LDA on r2SCAN+rVV10 geometries gives a free-standing (011) slab of polar orthorhombic (Pca21) Hf$_{0.5}$Zr$_{0.5}$O$_2$ with 4 cation layers (adsorbed OH⁻/H⁺ pairs at 1 per 37 Å² (anion on the positive face, cation on the negative), alternately stacked Hf and Zr planes, polar direction parallel to c) (remark: not checked against measurements; sensitive to the arrangement of H) a vacuum level on the side the polarization points toward minus that on the opposite side of 0.97 eV.
r2SCAN+rVV10 predicts that the 180° domain wall on (21-30) in wurtzite ZnS (an IDB* with a kink every 2½ cells, whose step moves those kinks, at +4% biaxial strain across the polar axis) has an average length of the bonds formed by Zn within a ferroelectric domain of 2.371 angstrom, an average length of the bonds formed by Zn at the domain boundary of 2.374 angstrom and a d$_{mean}$(Zn) at the domain-wall-motion transition state of 2.384 angstrom.
harmonic transition-state theory on RPBE//rev-vdW-DF2 predicts that H$_2$O* dissociation to OH* and H* on NiSi(010) with mixed Ni/Si termination (indexed with b < a < c) has a log10 of the forward rate constant in s⁻¹ at 200 °C of 12.0, a log10 of the forward rate constant in s⁻¹ at 300 °C of 12.1, a log10 of the forward rate constant in s⁻¹ at 400 °C of 12.3, a log10 of the reverse rate constant in s⁻¹ at 300 °C, per site at unit coverages of 2.4 and a log₁₀ of the surface reaction probability per collision from the gas phase at 300 °C of -2.7.
harmonic transition-state theory on rev-vdW-DF2 gives the reaction H2O* + O* → 2 OH* on Si-terminated IrSi(011) (axes b < a < c) (remark: this method missed its lab check on barriers) a log10 of the forward rate constant in s⁻¹ at 200 °C, per site at unit coverages of 13.0, a log10 of the forward rate constant in s⁻¹ at 300 °C, per site at unit coverages of 13.1, a log10 of the forward rate constant in s⁻¹ at 400 °C, per site at unit coverages of 13.1 and a log10 of the reverse rate constant in s⁻¹ at 300 °C, per site at unit coverages of -4.3.
transition-state theory on r2SCAN+rVV10 gives the reaction [C4H7O2]* + HfCp(NMe2)3 → NMe2* + [C4H7O2]Hf(C5H5)(NMe2)2* (HfCp(NMe2)3 = (cyclopentadienyl)tris(dimethylamido)hafnium) at a full inhibitor layer of butanoic acid (bound by nPrCOOH + OH* → C4H7O2* + H2O; 5.0 per nm²) on amorphous HfO2 with 6.7 OH per nm² (1.19 nm² cell, gas at 10 Pa) (remark: not checked against measurements; from a constrained structure, not a true saddle; one patch of a glass that a learned potential made; with estimated vibrations) a k$_B$ T² d ln k/dT for the reaction from the adsorbed state at 250 °C of 4.00 eV, a log₁₀ of the Arrhenius prefactor for the surface reaction starting from the adsorbed state, in s⁻¹, at 250 °C of 8.1, a log10 of the first-order rate constant for reaction of the adsorbed species, in s⁻¹, at 250 °C of -30.4 and a log10 of the probability of reaction per gas-surface collision at 250 °C of -43.1.
rev-vdW-DF2 gives Sb in place of one W atom 4.4 Å below the W(110) surface a signed vertical distance of Sb above the clean slab's top atoms of -4.43 angstrom, an off-center displacement of Sb of 0.01 angstrom, a nearest-neighbor Sb–W distance of 2.79 angstrom, a Bader charge on Sb of -0.20 e and a largest shift in a host atom's position of 0.08 angstrom.
rev-vdW-DF2 gives an ordered monolayer of the thiol C8H18S (R-SH → RS* + H*, R = octyl, H* on a surface anion) on bare rutile TiO2(110) (remark: this kind of calculation missed its lab check; sensitive to the slab's thickness; at one density or more, not every molecule is bonded to the surface; at one density or more, protons moved, so the layer isn't quite the equation's product) an optimal packing density among 2.61, 3.49 and 5.23 (lowest energy per molecule) of 2.61 molecules/nm².
ωB97M-V//ωB97X-D3(BJ) gives the gas-phase dissociative electron attachment e⁻ + SeMe(CF3) → SeMe + CF3⁻ (remark: not checked against measurements) a minimum energy thermochemically required for the reaction at 0 K of 0.95 eV.
binary-encounter-Bethe (BEB) theory on Hartree-Fock orbitals with an ωB97M-V threshold predicts that gaseous SiF2Cl2 (name: dichlorodifluorosilane) (remark: not checked against measurements) has an electron energy at the peak of the ionisation cross section of 87 eV.
transition-state theory on rev-vdW-DF2//r2SCAN+rVV10 gives the reaction MoOF4 → MoOF3* + F* at a full inhibitor layer of acetylacetone (enol) (bound by Hacac → C5H7O2* + ½ H2; 3.3 per nm²), less one molecule per cell, on bare (110) face of molybdenum (in-plane cell area 1.54 nm², pressure of the gas 10 Pa) (remark: not checked against measurements; an upper limit; its electronic state is in doubt; with estimated vibrations) a common logarithm of the net per-site reaction rate in s⁻¹ at 250 °C, competition from other reactions ignored of 4.2, a common logarithm of the net per-site reaction rate in s⁻¹ at 400 °C, competition from other reactions ignored of 4.2 and a common logarithm of the net per-site reaction rate in s⁻¹ at 550 °C, competition from other reactions ignored of 2.5.
transition-state theory on rev-vdW-DF2//r2SCAN+rVV10 predicts that the reaction Mo(cht)(CO)3 → Mo(cht)(CO)2* + CO (Mo(cht)(CO)3 = tricarbonyl(cycloheptatriene)molybdenum) at a full inhibitor layer of butylphosphonic acid (bound by BuPO3H2 + OH* → PC4H10O3* + H2O; 5.4 per nm²) on amorphous Al$_2$O$_3$ with 7.2 OH/nm² (in-plane cell area 1.11 nm², pressure of the gas 10 Pa) (remark: not checked against measurements; from a constrained structure, not a true saddle; one patch of a glass that a learned potential made; the reference layer relaxed to a lower form; the slab has a lower form; with estimated vibrations) has a log10 of the first-order rate constant for reaction of the adsorbed species, in s⁻¹, at 250 °C of -122.9.
HSE06 hybrid DFT predicts that interstitial Mn in MgO (space group Fm-3m) (remark: a lower state may be missing; the guest may have taken a host atom's site; less sure for a partly filled d or f shell; the host's gap may be too narrow; this method missed its lab check) has a charge-state transition level (3+/4+) referenced to the VBM of 0.31 eV and a charge-state transition level (3+/4+) under the CBM of 6.23 eV.
LAK on r2SCAN geometries predicts that a Ga atom (neighbours O at 1.82, 1.90, 1.91 and 1.92 Å; nearest metal Ga at 3.04 Å; 1.59 Å from the defect) at an O vacancy (charge +1; the missing O was bonded to 3 Ga; nearest metals Ga at 1.6 Å, Ga at 2.0 Å, Ga at 2.1 Å, Zn at 3.1 Å and Ga at 3.1 Å) in amorphous Ga-Zn mixed oxide with a molar Ga-to-Zn ratio of 5:1 (remark: a learned potential made the glass; this form is never the stable one in HSE06) has a spin-up minus spin-down s-electron count in the atomic PAW sphere of 0.005 electrons, an α minus β p-electron population in the atom's PAW sphere of 0.006 electrons and a d component of the site-projected spin magnetisation (PAW sphere) of 0.007 electrons.
transition-state theory on HSE06-D3(BJ)//r2SCAN+rVV10 gives the reaction O-[C3H9Si]* + Hf(NMe2)4 → O-Hf(NMe2)3* + [C3H9Si]NMe2 (Hf(NMe2)4 = tetrakis(dimethylamido)hafnium) at a full inhibitor layer of (dimethylamino)trimethylsilane (bound by SiMe3(NMe2) + H* → SiC3H9* + C2H7N; 3.0 per nm²) on hydroxylated monoclinic ZrO2(-111), with 4.5 bridging OH per nm² (1.33 nm² cell, gas at 10 Pa) (remark: not checked against measurements; from a constrained structure, not a true saddle; the final products' energy is unknown; with estimated vibrations) a common logarithm of the net per-site reaction rate in s⁻¹ at 150 °C, competition from other reactions ignored of -49.8, a common logarithm of the net per-site reaction rate in s⁻¹ at 250 °C, competition from other reactions ignored of -41.9 and a common logarithm of the net per-site reaction rate in s⁻¹ at 350 °C, competition from other reactions ignored of -36.5.
a collision-limit estimate on CCSD(T)//PBE0-D3(BJ) gives the gas-phase reaction SiF3(NHiPr) → SiF3 + NHiPr (remark: not checked against measurements) a log10 of the upper limit to the high-pressure-limit rate constant (s⁻¹) at 200 °C of -33.1, a log10 of the upper limit to the high-pressure-limit rate constant (s⁻¹) at 300 °C of -23.9 and a log10 of the upper limit to the high-pressure-limit rate constant (s⁻¹) at 400 °C of -17.4.
r2SCAN on PBEsol geometries predicts that randomly placed Si vacancies in Pd2Si (space group P-62m) (12.2 per 100 lattice sites, or 37% of the Si sites) (remark: the lattice partly rebuilt itself on relaxing; a cell changed shape, which a film might not allow) has an approximate relative contribution of silicon to the PDOS at E$_F$ of 7 % and an approximate relative contribution of palladium to the PDOS at E$_F$ of 93 %.